Compound & Symmetry & System & Functional & E_form [eV/atom] \\
\hline
Ca₄SiGe₇ & R3m, rhombohedral & - & r2SCAN & -0.54 \\
In₂SeS & P2₁/m, monoclinic & - & PET-MAD-S 1.6+D3(BJ) (machine-learned potential) & -0.69 \\
FePtPdNi & Pmmm & - & MACE-MPA-0 (machine-learned potential) & -0.14 \\
Sn₃MgO₄ & P1̄, triclinic & - & PBEsol & -1.61 \\
Sc₂Ge₂Se₅ & P3̄m1, trigonal & - & PBE+rVV10L & -1.01 \\
NbWS₄ & Pmmn, orthorhombic & 2D sheet, 1 ML & PBE+D3(BJ) & -0.96 \\
3R-MoSe2 & R3m & sheet, 1 layer & rev-vdW-DF2 & -0.56 \\
C₂As₂Te & P3̄m1, trigonal & - & PBEsol+D3(BJ) & 0.82 \\